Computed values

formula  space group  case  theory  result  measured
In4AlGaP4As2  Cm  -  DFT-PBE  theoretical band gap 0.5 eV  -
Ta2O5  Pmmn  (010) surface, 13.1 Å film  revPBE  electron affinity 4.6 eV  Ta2O5 (phase not stated): electron affinity = 3.2 eV
TaGeSi  C2, no. 5  -  PET-OMat-S (machine-learned potential)  volume 16 Å³/atom  -
InAlCTe  R3m  -  DFT-PBEsol  formation energy 0.3 eV/atom  -